Calculated properties

| crystal | system | functional | remark | result |
|---|---|---|---|---|
| amorphous InGaZnO4 (cooled at 270 K/ps) | O atom (bonded to 1 In and 2 Ga at 1.85 to 2.12 Å), defect-free, quenched sample 2 | LAK on r²SCAN geometries | such values missed their lab check; a learned potential made the glass | ¹⁷O quadrupolar coupling constant C_Q 5.15 MHz |
| zinc- and niobium-codoped wurtzite GaN, with 16.7% and 8.33% of cation sites occupied, respectively | no applied stress, one quasirandom Ga$_{36}$Zn$_8$Nb$_4$N$_{48}$ supercell, lowest-energy route found for polarity inversion of 48 f.u., path unconstrained | r²SCAN+rVV10 | - | volume per cation at the transition state 23.70 Å³; c/a ratio at the transition state 1.625; theoretical energy gap (at the transition state) 1.1 eV |